Simulation summary

Crystal & Symmetry & Functional & Enthalpy of formation [eV per atom] \\
\hline
SnGeBi2S5 & R3m, #160 & r2SCAN+rVV10 & -0.4 \\